{"formula": "low-cristobalite SiO2 (101) facet terminated by single silanols at 4.9/nm²", "case": "C atom (in a molecule with no bond to the surface; bonded to H and 2 O) of intact adsorbed HCOOH, adsorbate coverage of 0.61 per nm²", "xc": "HSE06 ΔSCF on r2SCAN+rVV10 geometries", "remark": "its lab check passed, but had no case like this; less sure, as electrons probably drifted into a level that the hole pulls down", "core-level C 1s binding energy (from the vacuum level of the adsorbate-free surface, calibrated to one measured line) [eV]": 295.77}
{"formula": "clean Ru(0001)", "case": "C atom (in C4H10AlO; bonded to 3 H and C; one of 2 alike) of reacted AlMe2(OiPr) (split into C4H10AlO (on Ru) and CH3 (on Ru)), adsorbate coverage of 0.99 per nm²", "xc": "RPBE ΔSCF on r2SCAN+rVV10 geometries", "remark": "its lab check passed, but had no case like this; other products may be lower; a charge-transfer final state, so the main line may lie higher", "core-level C 1s binding energy (from the Fermi level, calibrated to one measured line) [eV]": 284.95}